First-principles data

| formula | space group | system | method | result | observed |
|---|---|---|---|---|---|
| MgAlO(PO4) | P2_1/c | - | DFT-r2SCAN | V/N 12.4 Å³/atom | - |
| Na2PuF6 | P-3 | - | DFT-HSE06 | V/N 12.9 Å³/atom | - |
| Mn2PtBe2 | I4/mmm | - | r²SCAN+rVV10 | maximum atomic magnetic moment μ_max 3.50 μB; μ_0M_s 0.00 T; absolute spin polarisation at the Fermi level 0.0 %; FM stabilisation energy against the most favourable competing order -70 meV per magnetic atom | - |
| cubic KMnF3 | - | - | DFT-PBE | maximum atomic magnetic moment μ_max 4.13 μB; μ_0M_s 0.00 T; FM stabilisation energy against the most favourable competing order -73 meV per magnetic atom | ordered moment = 5.1 μB (perovskite, for Mn, neutron diffraction) |
| NdTiN2 | R-3m | - | DFT-PBE | V/N 12.8 Å³/atom | - |
| NaTi2O2 | R-3m | - | DFT-r2SCAN | V/N 11.9 Å³/atom | - |
| Fr2AgBi | Cmcm | - | r²SCANh | formation enthalpy -0.40 eV/atom | - |
| K2NaGaP2 | Ibam | - | DFT-r2SCAN | electronic contribution to the dielectric constant from r2SCAN 5.75 | - |
| Lu3Ta2O9(OH) | P2_1/c | - | r²SCANh | magnetic moment 0.00 Bohr magnetons per atom | - |
| MgCoNi2B2 | P6_2 | - | DFT-r2SCAN | formation enthalpy -0.34 eV/atom | - |
| BaCa(CO3)2 | R3 | - | DFT-HSE06 | calculated Eg (direct) 6.61 eV; volumetric mass density 3.48 g/cm³ | BaCa(CO3)2 (barytocalcite, P21/m): density = 3.66 g/cm³ |
| Na2S3O10 | C2 | - | DD-r²SCANH | calculated bandgap 10.88 eV | - |
| Th2UO6 | Immm | - | DFT-r2SCAN | V/N 14.3 Å³/atom | - |
| KHSiO3 | Cmce | - | r²SCAN+rVV10 | formation enthalpy -2.38 eV/atom | - |
| Ra2Fe2OS2F2 | I4/mmm | - | DFT-r2SCAN | magnetic moment 0.00 Bohr magnetons per atom | - |
| Eu2Os3B5 | C2 | - | DFT-PBE | volumetric mass density 10.73 g/cm³; formation energy ΔEcp relative to the most competing phases -51 meV/atom; cohesive energy Ec 6.44 eV/atom; DOS at EF 0.73 per eV per atom | - |
| Rh2HfSi | P6_3/mmc | - | DFT-PBE | shear modulus G 56.9 GPa; Young's modulus 155 GPa | - |
| LaAuS2 | P6_3/mmc | - | DFT-r2SCAN | volumetric mass density 5.33 g/cm³; formation energy ΔEcp relative to the most competing phases 92 meV/atom; cohesive energy Ec 4.84 eV/atom | - |
| TaVO4 | I41md | - | r²SCAN+rVV10 | maximum atomic magnetic moment μ_max 1.50 μB; μ_0M_s 0.35 T; FM stabilisation energy against the most favourable competing order 10 meV per magnetic atom | - |
| Ni7As | Fm-3m | - | DFT-PBE | volumetric mass density 8.99 g/cm³; formation energy ΔEcp relative to the most competing phases 31 meV/atom; cohesive energy Ec 4.60 eV/atom; DOS at EF 1.56 per eV per atom | - |
| ZnCoSe2 | P3m1 | - | DFT-r2SCAN | formation enthalpy -0.56 eV/atom | - |
| SrBiO2Cl | Cmcm | - | r²SCAN+rVV10 | V/N 19.6 Å³/atom | - |
| Hg2P2Se6 | C2/c | gap: HSE06, wavelength: 589, thickness: 500 | r²SCAN+rVV10 with independent particles and HSE06's gap, at long wavelengths | independent-particle refractive index in the long-wavelength limit 2.91; long-wavelength birefringence in the independent-particle approximation 0.456 | - |
| Ni2O3 | R-3 | - | DFT-r2SCAN | formation enthalpy -1.09 eV/atom | Ni2O3 (phase not stated): formation enthalpy = -489.5 kJ/mol |